Computed values

GFN1-xTB (tight binding) run on Pt₄TiSSe₉ in P3m1 (remark: doubtful: it relaxed to a cell whose proportions differ from the given one's by over 8%) finished: mean atomic volume = 18.3 Å^3/atom